## Ti2O3 [P-1]
r2SCAN+U results
shear modulus: 72.3 GPa
Young's modulus: 191 GPa
Poisson's ratio: 0.32
mass per unit volume: 4.40 g/cm³
inverse volume compressibility: 174 GPa
universal anisotropic index: 0.54
experiment: Ti2O3 (R-3c): bulk modulus = 207.6 GPa (adiabatic); Ti2O3 (trigonal, R-3c): density = 4.6 g/cm³; Ti2O3 (α-Al2O3 type, R-3c): shear modulus = 94.51 GPa (296 K, Hill average of single-crystal constants, ultrasonic pulse), Poisson's ratio = 0.303 (300 K, Hill average of single-crystal constants, ultrasonic pulse)

## Ca3Pd2Au [Cmmm]
r2SCAN meta-GGA results
shear modulus: 26.9 GPa
Young's modulus: 70.2 GPa
Poisson's ratio: 0.30
mass per unit volume: 6.60 g/cm³
inverse volume compressibility: 59.5 GPa
universal anisotropic index: 0.01

## BaNiN [Pnma]
r2SCAN meta-GGA results
shear modulus: 26.6 GPa
Young's modulus: 69.8 GPa
Poisson's ratio: 0.31
mass per unit volume: 5.86 g/cm³
inverse volume compressibility: 62.0 GPa
universal anisotropic index: 0.15

## NaMg(SO4)F [C2/c]
r2SCAN meta-GGA results
shear modulus: 39.5 GPa
Young's modulus: 99.1 GPa
Poisson's ratio: 0.25
mass per unit volume: 2.95 g/cm³
inverse volume compressibility: 65.2 GPa
universal anisotropic index: 0.69

## TaNb6Ga [Pm-3]
r2SCAN meta-GGA results
shear modulus: 70.8 GPa
Young's modulus: 187 GPa
Poisson's ratio: 0.32
mass per unit volume: 9.43 g/cm³
inverse volume compressibility: 177 GPa
universal anisotropic index: 0.01

## MgHfPd2Sb2 [I-42d]
r2SCAN meta-GGA results
shear modulus: 47.9 GPa
Young's modulus: 125 GPa
Poisson's ratio: 0.31
mass per unit volume: 8.66 g/cm³
inverse volume compressibility: 109 GPa
universal anisotropic index: 0.28

## MgAlSi [Pnma]
r2SCAN meta-GGA results
shear modulus: 36.1 GPa
Young's modulus: 93.1 GPa
Poisson's ratio: 0.29
mass per unit volume: 2.51 g/cm³
inverse volume compressibility: 73.9 GPa
universal anisotropic index: 0.27

## Zn2InPN4 [Pmn21]
r2SCAN meta-GGA results
shear modulus: 88.9 GPa
Young's modulus: 229 GPa
Poisson's ratio: 0.29
mass per unit volume: 6.00 g/cm³
inverse volume compressibility: 180 GPa
universal anisotropic index: 0.19

## C4H16Mn2N2O14P2 [P21/c]
r2SCAN+U+rVV10 results
shear modulus: 16.8 GPa
Young's modulus: 43.6 GPa
Poisson's ratio: 0.30
mass per unit volume: 2.29 g/cm³
inverse volume compressibility: 34.4 GPa
universal anisotropic index: 0.65

## Ca2Mn9O13 [P-1]
r2SCAN+U results
shear modulus: 54.0 GPa
Young's modulus: 142 GPa
Poisson's ratio: 0.32
mass per unit volume: 4.84 g/cm³
inverse volume compressibility: 125 GPa
universal anisotropic index: 0.46

## Ca3Cu2 [P4/mbm]
r2SCAN meta-GGA results
shear modulus: 14.0 GPa
Young's modulus: 36.8 GPa
Poisson's ratio: 0.32
mass per unit volume: 3.14 g/cm³
inverse volume compressibility: 33.9 GPa
universal anisotropic index: 0.32

## Co2RhAl8 [Immm]
r2SCAN meta-GGA results
shear modulus: 75.1 GPa
Young's modulus: 192 GPa
Poisson's ratio: 0.28
mass per unit volume: 4.78 g/cm³
inverse volume compressibility: 142 GPa
universal anisotropic index: 0.85

## La2BC [C2/m]
r2SCAN+rVV10 results
shear modulus: 16.4 GPa
Young's modulus: 43.1 GPa
Poisson's ratio: 0.31
mass per unit volume: 5.26 g/cm³
inverse volume compressibility: 36.4 GPa
universal anisotropic index: 6.8

## Ni2CrSe6 [C2/m]
r2SCAN+rVV10 results
shear modulus: 9.2 GPa
Young's modulus: 25.9 GPa
Poisson's ratio: 0.41
mass per unit volume: 5.98 g/cm³
inverse volume compressibility: 42.1 GPa
universal anisotropic index: 26

## GaCrRuO6 [P42nm]
r2SCAN+U results
shear modulus: 106 GPa
Young's modulus: 277 GPa
Poisson's ratio: 0.31
mass per unit volume: 5.87 g/cm³
inverse volume compressibility: 237 GPa
universal anisotropic index: 2.0

## Ag2MnGeS4 [I-4]
r2SCAN meta-GGA results
shear modulus: 15.7 GPa
Young's modulus: 43.3 GPa
Poisson's ratio: 0.38
mass per unit volume: 4.43 g/cm³
inverse volume compressibility: 61.4 GPa
universal anisotropic index: 0.74

## Ti5CuZn4 [Pmma]
r2SCAN meta-GGA results
shear modulus: 46.5 GPa
Young's modulus: 123 GPa
Poisson's ratio: 0.32
mass per unit volume: 6.16 g/cm³
inverse volume compressibility: 116 GPa
universal anisotropic index: 0.78

## MgGaRhO4 [P4122]
r2SCAN meta-GGA results
shear modulus: 72.4 GPa
Young's modulus: 192 GPa
Poisson's ratio: 0.33
mass per unit volume: 5.76 g/cm³
inverse volume compressibility: 186 GPa
universal anisotropic index: 0.46

## ScNiPdGa [F-43m]
r2SCAN meta-GGA results
shear modulus: 39.1 GPa
Young's modulus: 107 GPa
Poisson's ratio: 0.37
mass per unit volume: 7.88 g/cm³
inverse volume compressibility: 143 GPa
universal anisotropic index: 0.98

## RbSbF6 [R-3]
r2SCAN meta-GGA results
shear modulus: 10.1 GPa
Young's modulus: 25.4 GPa
Poisson's ratio: 0.26
mass per unit volume: 4.14 g/cm³
inverse volume compressibility: 17.5 GPa
universal anisotropic index: 1.1

## HfTaN3 [Pnma]
r2SCAN meta-GGA results
shear modulus: 129 GPa
Young's modulus: 335 GPa
Poisson's ratio: 0.30
mass per unit volume: 12.6 g/cm³
inverse volume compressibility: 273 GPa
universal anisotropic index: 0.43

## Zr2ZnSi [P21/m]
r2SCAN meta-GGA results
shear modulus: 83.5 GPa
Young's modulus: 207 GPa
Poisson's ratio: 0.24
mass per unit volume: 6.22 g/cm³
inverse volume compressibility: 130 GPa
universal anisotropic index: 0.68

## ordered AuIn1.5Ga0.5 [P-4m2]
r2SCAN meta-GGA results
shear modulus: 20.7 GPa
Young's modulus: 56.5 GPa
Poisson's ratio: 0.37
mass per unit volume: 9.90 g/cm³
inverse volume compressibility: 72.0 GPa
universal anisotropic index: 0.08

## LaAgSn [P63mc]
r2SCAN meta-GGA results
shear modulus: 36.9 GPa
Young's modulus: 93.3 GPa
Poisson's ratio: 0.26
mass per unit volume: 7.55 g/cm³
inverse volume compressibility: 63.0 GPa
universal anisotropic index: 0.46